DFT results

formula & system & method & remark & polar cation–anion offset (out of plane, cation plane no. 7) [Å] & polar cation–anion offset (out of plane, cation plane no. 8) [Å] & polar cation–anion offset (out of plane, cation plane no. 9) [Å] & polar cation–anion offset (out of plane, cation plane no. 10) [Å] & polar cation–anion offset (out of plane, cation plane no. 11) [Å] & polar cation–anion offset (out of plane, cation plane no. 12) [Å] \\
\hline
a shorted capacitor of tetragonal (P4mm) KNbO3 (001) between Rh(001) electrodes & 16 cation planes thick, ending in NbO2 below and KO above, fcc Rh strained to fit the film, abrupt single-domain model, polarized toward the top interface, reached by spontaneous reversal from the opposite polarity, planes counted from the interface that the polarization points away from & r2SCAN+rVV10 & not checked against measurements & 0.15 & 0.10 & 0.15 & 0.10 & 0.15 & 0.10 \\